Calculated properties

Calculations on Li-site In in LiAuSn2 (space group P-3m1, #164) (on 1 of 9 sublattice sites) with LAK (remark: doubtful: it includes the strain energy of another functional's geometry) yield an energy of substitution of 0.7 eV.

Calculations on Al substituting for Mg in akimotoite (MgSiO3) (space group R-3) (1 in 8) with MACE-MPA-0 (machine-learned potential) yield an energy of substitution of 1.2 eV.

Calculations on Sc-site Mo in Sc2AgGeN4 (space group P-6m2, #187) (on 1 of 8 sublattice sites) with DFT-LDA (remark: doubtful: it includes the strain energy of another functional's geometry) yield an energy of substitution of 1.8 eV.

With DFT-LDA, we obtain for Al-site In in ordered Ga0.5Al0.5 (space group R-3m, #166) (on 1 of 16 sublattice sites) (remark: doubtful: it includes the strain energy of another functional's geometry) an energy of substitution of 0.5 eV.

Calculations on Mg-site Li in ordered Mg0.5Zn0.5Cl2 (space group P-4m2, #115) (on 1 of 4 sublattice sites) with rev-vdW-DF2 yield an energy of substitution of 2.9 eV.

Calculations on Se-site Te in ordered W0.5Mo0.5SSe (space group P-6m2, #187) (on 1 of 8 sublattice sites) with SevenNet-l3i5+D3(BJ) (machine-learned potential) yield an energy of substitution of 0.9 eV.

Calculations on Ge-site B (site 9 of 15) in ordered Sn0.0625Ge0.9375 (space group Cm, #8) (on 1 of 30 sublattice sites) with PET-OMat-S (machine-learned potential) yield an energy of substitution of 1.0 eV.

With optB88-vdW, we obtain for Ti substituting for Bi (site 2 of 2) in ZnBi2SnO6 (space group R3) (1 in 8) (remark: doubtful: it includes the strain energy of another functional's geometry) an energy of substitution of -3.4 eV.

With DFT-LDA, we obtain for Ga-site Ge (site 2 of 2) in ordered Ga0.75Al0.25As (space group Pmm2, #25) (on 1 of 12 sublattice sites) an energy of substitution of 1.5 eV.

Calculations on Si-site Ga in ThTc2Si2 (space group I4/mmm, #139) (biaxially strained by +1.6% in the ordered crystal's own (001) plane, 1 out of 10) with GGA-PBEsol yield an energy of substitution of 1.3 eV.

With GGA-PBE, we obtain for Ba-site Cs in Ba2NaOsO6 (space group Fm-3m, #225) (on 1 of 8 sublattice sites) (remark: doubtful) an energy of substitution of 3.0 eV.

With GGA-PBEsol, we obtain for P substituting for C in Zr2AlC MAX phase (space group P63/mmc) (1 in 8) (remark: doubtful) an energy of substitution of 0.1 eV.

With rev-vdW-DF2, we obtain for Te-site Bi in rock-salt PbTe (space group Fm-3m, #225) (on 1 of 16 sublattice sites) (remark: doubtful) an energy of substitution of 1.5 eV.

Calculations on Se-site Sb (site 4 of 5) in ordered W0.75Mo0.25S0.75Se1.25 (space group P3m1, #156) (on 1 of 15 sublattice sites) with PBE+D3(BJ) yield an energy of substitution of 2.1 eV.

Calculations on N-site C (next to 6 Zr) in ordered Hf0.25Zr0.75N (space group Pm-3m, #221) (on 1 of 16 sublattice sites) with GGA-PBEsol yield an energy of substitution of 1.7 eV.

Calculations on Cd substituting for Ga in chalcopyrite CuGaSe2 (space group I-42d) (1 in 8) with PBE+D3(BJ) (remark: doubtful: it includes the strain energy of another functional's geometry) yield an energy of substitution of 0.7 eV.

Calculations on Si substituting for Sb in La4BiSb (space group I4mm) (1 in 5) with GGA-PBE yield an energy of substitution of 1.3 eV.

With r2SCAN+rVV10, we obtain for Cd-site Sb in MgCdZnO3 (space group Imm2, #44) (on 1 of 5 sublattice sites) (remark: doubtful: it includes the strain energy of another functional's geometry) an energy of substitution of 1.6 eV.

Calculations on Ga-site Al (site 2 of 4) in ordered GaTe0.25Se0.75 (space group P3m1, #156) (on 1 of 16 sublattice sites) with PBE+D3(BJ) yield an energy of substitution of 0.0 eV.

Calculations on Pt-site Cu (next to 2 Li and 10 Pt) in LiPt7 (space group Fm-3m, #225) (on 1 of 28 sublattice sites) with vdW-DF-C09 (remark: doubtful: it includes the strain energy of another functional's geometry) yield an energy of substitution of 0.2 eV.

Calculations on As-site Bi (next to 1 Al and 3 Ga) in Ga2AlAs3 (space group Cm, #8) (-1% biaxial strain in the (001) plane, 1/15 doping) with GGA-PBE (remark: doubtful: it includes the strain energy of another functional's geometry) yield an energy of substitution of 1.5 eV.

With GGA-PBEsol, we obtain for O substituting for F in cubic SrF2 (space group Fm-3m) (1 in 16) an energy of substitution of 4.6 eV.

With GGA-PBEsol, we obtain for Fe substituting for Ti in BaSrTi2O6 (space group Pm) (1 in 8) (remark: doubtful) an energy of substitution of 6.3 eV.

Calculations on Te-site P (site 1 of 2) in ordered CuSe0.25Te0.75 (space group P-6m2, #187) (on 1 of 12 sublattice sites) with PET-OMat-S (machine-learned potential) yield an energy of substitution of 0.3 eV.